Simulation summary

crystal & system & theory & remark & result \\
\hline
the reaction AlCpCl* → Al(Cp)* + Cl* on Al/Rh-terminated RhAl(110) & - & harmonic transition-state theory on RPBE//rev-vdW-DF2 & an adsorbate's ring lies on the surface, and has nearly left its metal & decadic logarithm of the forward rate coefficient in s⁻¹ at 200 °C 11.6; decadic logarithm of the forward rate coefficient in s⁻¹ at 300 °C 12.1; decadic logarithm of the forward rate coefficient in s⁻¹ at 400 °C 12.4 \\
the reaction Co(Me-amd)2* + H* → Co(Me-amd)* + HMe-amd* on Co/Si-terminated CoSi(100) precovered with 10.2 H per nm² & 1.56 nm² cell, HMe-amd: N,N'-dimethylacetamidine, Me-amd: N,N'-dimethylacetamidinate & harmonic transition-state theory on rev-vdW-DF2 & this method missed its lab check on clean surfaces' barriers; a lower minimum lies just before the saddle; DFT didn't follow the whole path; may be too fast, as any rise to the separated fragments isn't counted & log10 of the forward rate constant in s⁻¹ at 200 °C, per site at unit coverages 0.6; log10 of the forward rate constant in s⁻¹ at 300 °C, per site at unit coverages 2.9; log10 of the forward rate constant in s⁻¹ at 400 °C, per site at unit coverages 4.5 \\